First-principles data

underdense amorphous InGaZnO₄ of density 5.24 g/cm³, O atom (bonded to 3 In and 1 Ga at 1.84 to 2.54 Å), non-defective cell, melt-quench realization 8
functional: r2SCAN with semicore states
remark: such values missed their lab check; a learned potential made the glass
quadrupole coupling C_Q of ¹⁷O: -2.61 MHz